Calculated properties

| compound | case | theory | remark | transition level above valence band of amorphous ZrO2 (+2/0) [eV] |
|---|---|---|---|---|
| an O vacancy with added 2 H near the interface of amorphous ZrO2 on amorphous Al2O3 | 0.1 Å into the amorphous Al2O3 from interface 1 | HISS | one site in one model; a nearby site is lower; a lower state of another sort isn't counted; the same calculation in HSE06 missed its lab check | 4.12 |
| V_O near the a-ZrO2/a-SiO2 interface | 0.6 Å into the amorphous ZrO2 from interface 2, at a site bonded to 1 Si + 2 Zr | TASK | one site in one model; the glass itself may hold the carrier; the defect moves or rebonds away from this site; includes a wider rearrangement of the stack; a lower structure may be missing; the same calculation in HSE06 missed its lab check | 4.16 |